[LDA] Ga₂PtRhTi₂ (P6̄m2), (0001)-plane biaxial strain: +0.8%: average DOS within approximately ±0.2 eV of the Fermi level = 0.579 states/eV per atom
[optB88-vdW] B₂GaO₆Sr (R3̄), (0001)-plane biaxial strain: -0.5%: average DOS within approximately ±0.2 eV of the Fermi level = 0.705 states/eV per atom
[LDA (VWN)] GaHfTiZn (I4̄m2): average DOS within approximately ±0.2 eV of the Fermi level = 0.810 states/eV per atom, avg. Fermi velocity vF = 3.345 10⁵ m/s
[r2SCAN] LaRh2PtB (P4/mmm): average DOS within approximately ±0.2 eV of the Fermi level = 0.193 states/eV per atom, direction-averaged Drude plasma frequency = 2.545 eV, intraband plasma frequency ωp (E ∥ ab) = 2.725 eV, Drude plasma energy ħω_p along the c axis = 2.142 eV, direction-averaged ρλ = 51.39 10⁻¹⁶ Ω m², resistivity–mean free path product in the basal plane = 45.38 10⁻¹⁶ Ω m²
[r2SCAN] MoW₃ (Cmcm): average DOS within approximately ±0.2 eV of the Fermi level = 0.418 states/eV per atom
[r2SCAN+SOC] Ag₂As₂LaSr (P3̄m1): average DOS within approximately ±0.2 eV of the Fermi level = 0.354 states/eV per atom
[HSE06] CuTiW (P4/nmm), +3.6% equibiaxial strain in (110), other strain components zero: average DOS within approximately ±0.2 eV of the Fermi level = 0.418 states/eV per atom
[optB88-vdW] IrRhZnAl (F-43m), -1.6% biaxial strain in the (110) plane: average DOS within approximately ±0.2 eV of the Fermi level = 0.257 states/eV per atom, avg. Fermi velocity vF = 8.936 10⁵ m/s, E_strained − E_unstrained = 8.812 meV per atom, direction-averaged in-plane stress σip (positive for tension) = -6.622 GPa
[HSE06] VCrC (P3m1): average DOS within approximately ±0.2 eV of the Fermi level = 0.396 states/eV per atom, avg. Fermi velocity vF = 4.921 10⁵ m/s, GH = 162.4 GPa, polycrystalline Young's modulus (Hill) = 407.3 GPa, elastic stiffness coefficient c11 = 559.6 GPa, elastic stiffness coefficient c12 = 126.4 GPa
[BEEF-vdW] Ba2Rh2Si3Ge3 (C2), -2.25% uniaxial strain along [001], other dimensions held: average DOS within approximately ±0.2 eV of the Fermi level = 0.428 states/eV per atom, E_strained − E_unstrained = 4.867 meV per atom, tension-positive uniaxial stress = -3.263 GPa
[PBEsol] Ge₃Hg₄Si (R3m): average DOS within approximately ±0.2 eV of the Fermi level = 0.428 states/eV per atom
[PBEsol+SOC] TaNb2Au3 (P4/mmm): average DOS within approximately ±0.2 eV of the Fermi level = 0.804 states/eV per atom